Calculated properties

According to rev-vdW-DF2, the band of the Si-H stretch of SiH bonded to three Si (one mode per cell) at the reacting site after the step SiH4(g) → SiH3* + H* (at two neighbouring top atoms (bare Si and bare Si)) on Si(111) slab with H atoms on the remaining surface sites (1.2 nm² per periodic cell) (remark: not checked against measurements; the product may have lower forms) has an IR band intensity per simulation cell (electric field along the surface normal) of 11 km/mol.